Compound & Space group & Method & Result \\
\hline
La$_4$CuN$_2$ & Cmcm, No. 63 & r²SCAN & electron occupation of the 2p subshell per nitrogen atom 3.9; centroid of the occupied N 2p PDOS (E$_F$ = 0) -2.82 eV \\
In$_5$Se$_8$ & F-43m, No. 216 & r²SCAN+rVV10 & formation energy from the elements -0.59 eV/atom \\